Calculated properties

compound; system; functional; quadrupole coupling eQVzz/h of ⁶⁹Ga [MHz]; net spin on the atom (in its Voronoi cell) [electrons]
wurtzite GaN; Cd–Mn complex (Cd(Ga)–Mn(Ga)), charge 0, spin 3/2, about Cs symmetry, nucleus: Ga with 4 N at 1.94 to 1.95 Å, 3.22 Å from the atom with the most spin, mean of 2 alike; r2SCAN on HSE06 geometries; 4.08; 0.015